crystal; symmetry; system; functional; result
monoclinic Cd3 Se1 Te2; Cm, #8; -; SevenNet-l3i5 (machine-learned potential); formation enthalpy -0.5 eV/atom
orthorhombic B1 Ga1 N1 P1; Pmn21, #31; -; DFT-r2SCAN; "mass density 4.449 g/cm3; mean nearest-neighbour (NN) spacing 1.772 Å; cell parameter a 3.196 Å; length of lattice vector b 5.545 Å; c 5.288 Å; mean shortest distance from B to any other atom 1.566 Å"
tetragonal In1 N3 Sc1 Y1 (110); I4mm, #107; thickness t = 7.0 Å; DFT (LDA); calculated energy band gap 0.9 eV
orthorhombic Ag7 Ca2 (001); Cmcm, #63; thickness t = 14.3 Å; SCAN; DOS near E_F (about ±0.2 eV) 0.395 states/eV per atom
In4Ga2As3Sb3; C2; -; PET-MAD-S 1.6 (machine-learned potential); "Voigt–Reuss–Hill shear modulus 26.22 GPa; polycrystalline Young's modulus (Hill) 66.99 GPa; highest phonon frequency at q = 0 for the cell used in the calculation 230.0 1/cm; isotropic Poisson ratio (VRH) 0.277; empirically predicted hardness H_V 3.960 GPa; longitudinal acoustic velocity (polycrystalline average) 3.902 km s⁻¹"
VAlO3; R-3; -; DFT-PBEsol; mean atomic volume 9 Å³/atom
BiSbTe3; C2/m; sheet, 2 layers; r2SCAN+D3(BJ); cleaving energy 0.3 J/m²
tetragonal Al6 Ti1 W1; P4/mmm, #123; iron incorporated on the tungsten sublattice (FeW), 1-in-4 replacement; DFT-r2SCAN; "DOS near E_F (about ±0.4 eV) 0.228 states/eV per atom; spin polarisation in the vicinity of the Fermi level 4.91 %; M_tot per cell 2.073 μB; highest spin moment of any atom 2.304 μB"